1. gas-phase reaction CoCp2 + SiCl(OSiH3)3 → CoCpCl + Si(OSiH3)3(cyclo[CHCHCHCHCH]), second reactant: a molecular model of a chloride; surface modeled: silica: ωB97M-V//ωB97X-D3(BJ) (remark: not checked against measurements; part of the path wasn't followed, so the barrier may be higher) activation enthalpy at 298 K relative to the separated reactants on the doublet surface 149.6 kJ/mol
2. gas-phase reaction HfCpCl3 + Si(OH)(OSiH3)3 → Hf(OH)Cl3 + Si(OSiH3)3(cyclo[CHCHCHCHCH]), second reactant: a molecular model of a lone silanol; surface modeled: silica: PBE0-D3(BJ)//ωB97X-D3(BJ) (remark: not checked against measurements; the saddle lies below the separated products; another of the model's groups binds in the highest saddle, which may lie too low) enthalpy of the singlet transition state relative to the separated reactants at 298 K 103.0 kJ/mol
3. gas-phase conversion of MoF5I to MoF4I2 via protonolysis by HI with release of HF: r2SCAN-D4//ωB97X-D3(BJ) (remark: the same calculation in ωB97M-V missed its lab check on activation energies) enthalpy of the singlet transition state relative to the separated reactants at 298 K 74.2 kJ/mol
4. the gas-phase ligand exchange Ta(CH3O)2(CH3)3 + Al(CH3)3 → Ta(CH3O)(CH3)4 + Al(CH3O)(CH3)2: ωB97M-V//ωB97X-D3(BJ) (remark: not checked against measurements; the saddle lies below the separated products) enthalpy of the singlet transition state relative to the separated reactants at 298 K 5.9 kJ/mol
5. the gas-phase oxygen transfer RuCl2(CO)2 + N2O → RuOCl2(CO)2 + N2: r2SCAN-D4//ωB97X-D3(BJ) (remark: the same calculation in ωB97M-V missed its lab check on activation energies; a far lower saddle may exist) enthalpy of the singlet transition state relative to the separated reactants at 298 K 72.8 kJ/mol
6. gas-phase protolysis Ru(MeCp)2 + HCl → Ru(MeCp)Cl + MeCpH, MeCpH: 1-methylcyclopentadiene: PW6B95-D3(BJ)//ωB97X-D3(BJ) (remark: the same calculation in ωB97M-V missed its lab check on activation energies; the saddle lies below the separated products) enthalpy of the singlet transition state relative to the separated reactants at 298 K 131.4 kJ/mol
7. the gas-phase abstraction SiH2Cl2 + GeH3 → SiH2Cl + GeH3Cl: ωB97M-V//ωB97X-D3(BJ) (remark: this method missed its lab check on activation energies) activation enthalpy at 298 K relative to the separated reactants on the doublet surface 98.0 kJ/mol
8. gas-phase Si(CH3)3(N(CH3)2) + CH3SH ⟶ Si(CH3)3(SCH3) + HN(CH3)2: ωB97M-V//ωB97X-D3(BJ) (remark: this method missed its lab check on activation energies; part of the path wasn't followed, so the barrier may be higher) enthalpy of the singlet transition state relative to the separated reactants at 298 K 80.5 kJ/mol
9. gas-phase oxidative addition RhCp + HF → RhHCpF: CCSD(T)//ωB97X-D3(BJ) (remark: the same calculation in ωB97M-V missed its lab check on activation energies; its basis overbinds saddles with such heavy atoms, so the barrier is probably too low) enthalpy of the singlet transition state relative to the separated reactants at 298 K 8.3 kJ/mol
10. the gas-phase protolysis NbCp(CO)4 + CH3OH → Nb(CH3O)(CO)4 + CpH: r2SCAN-D4//ωB97X-D3(BJ) (remark: the same calculation in ωB97M-V missed its lab check on activation energies; the saddle lies below the separated products) enthalpy of the singlet transition state relative to the separated reactants at 298 K 90.4 kJ/mol
11. the gas-phase ligand exchange MoCp2Cl2 + Al(CH3)3 → Mo(CH3)Cp2Cl + Al(CH3)2Cl: PBE0-D3(BJ)//ωB97X-D3(BJ) (remark: not checked against measurements; spin-contaminated; a far lower saddle may exist) enthalpy of the singlet transition state relative to the separated reactants at 298 K 23.6 kJ/mol
12. gas-phase protolysis WH2Cp2 + CH3CH2OH → WH2(CH3CH2O)Cp + CpH: ωB97M-V//ωB97X-D3(BJ) (remark: this method missed its lab check on activation energies; part of the path wasn't followed, so the barrier may be higher) enthalpy of the singlet transition state relative to the separated reactants at 298 K 149.6 kJ/mol
13. gas-phase CH4 activation by RhH(PF3)3 through oxidative addition to yield RhH2(CH3)(PF3)3: ωB97M-V//ωB97X-D3(BJ) (remark: this method missed its lab check on activation energies) enthalpy of the singlet transition state relative to the separated reactants at 298 K 84.3 kJ/mol
14. homogeneous gas reaction CrO2Cl2 + SiH3 → CrO2Cl + SiH3Cl (abstraction route): PW6B95-D3(BJ)//ωB97X-D3(BJ) (remark: the same calculation in ωB97M-V missed its lab check on activation energies) activation enthalpy at 298 K relative to the separated reactants on the doublet surface -29.3 kJ/mol
15. homogeneous gas reaction in which RuOF4 and Zn(C2H5)2 swap ligands to yield RuO(C2H5)F3 and Zn(C2H5)F: ωB97M-V//ωB97X-D3(BJ) (ωB97X-V for some structures) (remark: not checked against measurements; a lower saddle may exist) enthalpy of the singlet transition state relative to the separated reactants at 298 K -15.2 kJ/mol
16. vapor-phase addition reaction between Nb((CH3)3CN)(N(CH3)2)3 and N2H4 that yields Nb((CH3)3CNH)(N(CH3)2)3(NH2NH): PBE0-D3(BJ)//ωB97X-D3(BJ) (remark: not checked against measurements) enthalpy of the singlet transition state relative to the separated reactants at 298 K 63.2 kJ/mol
17. gas-phase conversion of SnH(CH3)3 to SnH2(CH3)2 via protonolysis by H2 with release of CH4: r2SCAN-D4//ωB97X-D3(BJ) (remark: the same calculation in ωB97M-V missed its lab check on activation energies) enthalpy of the singlet transition state relative to the separated reactants at 298 K 251.0 kJ/mol
18. gas-phase reaction Ru(dmpd)2 + SiH(NH2)3 → RuH(dmpd) + Si(NH2)3(CH(C(CH2)(CH3))2), second reactant: a molecular model of a hydride on nitride; surface modeled: silicon nitride; dmpd: 2,4-dimethylpentadienyl: ωB97M-V//ωB97X-D3(BJ) (remark: not checked against measurements; the saddle lies below the separated products; another of the model's groups binds in the highest saddle, which may lie too low) enthalpy of the singlet transition state relative to the separated reactants at 298 K 152.2 kJ/mol
19. homogeneous gas reaction in which SiHCl(CH3)2 and Al(CH3)3 swap ligands to yield SiH(CH3)3 and Al(CH3)2Cl: CCSD(T)//ωB97X-D3(BJ) (remark: not checked against measurements) enthalpy of the singlet transition state relative to the separated reactants at 298 K 84.9 kJ/mol
20. the gas-phase abstraction Sn(CH3)4 + H → Sn(CH2)(CH3)3 + H2: PW6B95-D3(BJ)//ωB97X-D3(BJ) (remark: the same calculation in ωB97M-V missed its lab check on activation energies) activation enthalpy at 298 K relative to the separated reactants on the doublet surface 30.6 kJ/mol
21. the gas-phase silylation WH2Cp2 + SiHCl3 → WH(SiCl3)Cp2 + H2: PBE0-D3(BJ)//ωB97X-D3(BJ) (remark: not checked against measurements) enthalpy of the singlet transition state relative to the separated reactants at 298 K 144.3 kJ/mol
22. gas-phase conversion of TiFI3 to TiI4 via protonolysis by HI with release of HF: PW6B95-D3(BJ)//ωB97X-D3(BJ) (remark: the same calculation in ωB97M-V missed its lab check on activation energies) enthalpy of the singlet transition state relative to the separated reactants at 298 K 60.4 kJ/mol
23. gas-phase oxidative addition MoHCp(CO)2 + CH3CH2I → MoH(C2H5)CpI(CO)2: PW6B95-D3(BJ)//ωB97X-D3(BJ) (remark: the same calculation in ωB97M-V missed its lab check on activation energies; backside and radical paths weren't searched) enthalpy of the singlet transition state relative to the separated reactants at 298 K 15.0 kJ/mol
24. the gas-phase ligand exchange NbH2Cl3 + SiH4 → NbH3Cl2 + SiH3Cl: CCSD(T)//ωB97X-D3(BJ) (remark: not checked against measurements; a lower saddle may exist; its basis overbinds saddles with such heavy atoms, so the barrier is probably too low) enthalpy of the singlet transition state relative to the separated reactants at 298 K 74.2 kJ/mol